Computed values

Formula  Space group  Case  Method  Remark  Result
AgBaBiS3  No. 11  -  HSE  -  mean atomic volume 26.4 A^3/atom
L12 TaRh3  Pm-3m  -  r2SCAN-L  -  density of electronic states g(E) within roughly 0.4 eV on either side of the Fermi level 0.625 states/eV per atom
VIr8  -  (110) film, about 11 Å thick ({100} on the underlying cubic axes), with Rh for the outermost Ir  GGA-PBEsol  -  avg. NN distance rNN 2.609 Å; vertical distance between the top and bottom atoms 9.282 Å; dNN between a substituted site and the rest of the film 2.574 Å
Ni2Pd4Ge3  Amm2  -  MACE-MPA-0 (machine-learned potential)  -  transverse wave speed cT in a polycrystalline solid 1.686 km s⁻¹; Debye characteristic temperature from elastic data 233.4 K
C4N3Na  No. 2  -  GGA-PBEsol  -  calculated maximum gap around the Fermi energy 3.463 eV; calculated electronic gap between occupied and empty levels 3.463 eV
Cu5Se2O  P21/m  P substituting for Se, 1 in 8  DFT-LDA  doubtful: it includes the strain energy of another functional's geometry  ΔE_sub 0.16 eV
A15 Mo3Si  -  Pd replacing Si, 12.5% Pd substitution  GGA-PBEsol  -  density of electronic states g(E) within roughly 0.4 eV on either side of the Fermi level 0.482 states/eV per atom
Zr6Fe7  R-3m  (10-11) surface, 4.2 Å film  PBEsol+DMFT  -  largest paramagnetic-state d-shell local moment at long times 1.864 μB; maximum short-time (τ = 0) d-shell moment 2.381 μB
Ta12V  R-3m  -  HSE  -  density of electronic states g(E) within roughly 0.4 eV on either side of the Fermi level 0.628 states/eV per atom
ZrNbSi2As2  P4mm  Hf substituting for Zr, 1 in 4  HSEsol  -  density of electronic states g(E) within roughly 0.4 eV on either side of the Fermi level 0.214 states/eV per atom
O4SiZn2 phase II  -  Na replacing Si, sublattice concentration 1/6  PET-OMat-S (machine-learned potential)  -  ΔE_sub 10.41 eV
L12 MnPd3  No. 221  neutral Pd on the Mn site, supercell size: 32 atoms  HISS  doubtful  electron spin polarization in an energy window around EF -40.94 %; net spin magnetization integrated over the cell 38.2 μB
Sn2Ta  No. 180  (0001) surface, film 7.4 angstroms in thickness  HSE  -  WF 4.25 eV
Al4Ni5Sc  No. 123  (110) surface, film 6.1 angstroms in thickness  GGA-PBEsol  -  γ_surf 1.68 J m-2
Au2BiCu2Sn  No. 107  (100) surface, film 6.3 angstroms in thickness  HSE  doubtful  density of electronic states g(E) within roughly 0.2 eV on either side of the Fermi level 0.271 states/eV per atom
CaO3Sn  -  film, in (110) orientation,, thickness: approx. 12 Å, indexing: ordered cell, substitution: Pb for outermost Ca  HISS  -  calculated direct gap Eg,dir 4.185 eV
AsRhS  No. 29  (010) surface, film 11.5 angstroms in thickness  PET-OMat-S+D3(BJ) (machine-learned potential)  -  γ_surf 1.78 J m-2
Al2Ti3  No. 166  neutral Ti vacancy (next to 6 Al and 8 Ti), 35-atom supercell, Ti-rich conditions  PET-OMat-S (machine-learned potential)  -  energy of formation 1.75 eV
PtAgCu2  P4/mmm  -  EAM (force field)  doubtful: it relaxed to a cell whose proportions differ from the given one's by over 8%  B0 132 GPa
ordered InSe0.5S0.5  No. 31  -  GGA-PBEsol  doubtful: it relaxed to a cell whose proportions differ from the given one's by over 8%  mean atomic volume 24.4 A^3/atom
Al2BGa2InP6  No. 8  -  HSE  -  volumetric mass density 3.548 g/cm^3; avg. NN distance rNN 2.247 Å; a-axis lattice constant 19.89 Å; lattice parameter b 3.804 Å; c 6.619 Å; lattice parameter β (conventional cell) 109.4 deg
Au3Mn  No. 194  (0001) surface, film 9.4 angstroms in thickness  GGA-PBEsol  not the ground state  maximum local spin moment 4.212 μB
ordered In1.5Al0.5O3  No. 187  (11-20) surface, film 5.1 angstroms in thickness  GGA-PBEsol  -  γ_surf 1.17 J m-2
BaCuO2  P3121  -  r²SCAN  -  a-axis lattice constant 5.691 Å; c 6.943 Å